Calculated properties

At the optB88-vdW level, TaNbPd2 (space group P4/mmm) (remark: doubtful) shows a mean Fermi velocity of 4.581 10⁵ m/s.
According to DFT-HSE06, LaCuAs2 (space group R-3m) (remark: doubtful) has a mean Fermi velocity of 6.631 10⁵ m/s.
According to LAK, AuSbSn (space group F-43m) has a mean Fermi velocity of 5.785 10⁵ m/s.
According to BEEF-vdW, RuRh3 (space group Pmmm) (remark: doubtful) has a mean Fermi velocity of 4.121 10⁵ m/s.
According to DFT-PBEsol, BaCu3 (space group R-3m) (remark: doubtful) has a mean Fermi velocity of 4.371 10⁵ m/s.
According to DFT-HSE06, VAgSi2 (space group P4/mmm) (remark: doubtful) has a mean Fermi velocity of 3.539 10⁵ m/s.
At the DFT-r2SCAN level, TaSb2 (space group I4/mmm) (on the lattice of HfSb2) (remark: doubtful) shows a mean Fermi velocity of 7.490 10⁵ m/s.
According to DFT-HSE06, SrLaYAg (space group P4mm) (on the lattice of CaLaYAg) (remark: doubtful) has a mean Fermi velocity of 3.228 10⁵ m/s.
At the DFT-r2SCAN level, In2Te (space group P-3m1) (remark: doubtful) shows a mean Fermi velocity of 7.426 10⁵ m/s.
At the DFT-HSE06 level, Ca3Mg (space group P-6m2) (remark: doubtful) shows a mean Fermi velocity of 4.436 10⁵ m/s.
According to rev-vdW-DF2, MoPt2 (space group I4/mmm) (on the lattice of TaPt2) has a mean Fermi velocity of 2.152 10⁵ m/s.
At the r2SCAN+SOC level, SrMgAu2 (space group P4/mmm) (on the lattice of CaMgAu2) (remark: doubtful) shows a mean Fermi velocity of 6.836 10⁵ m/s.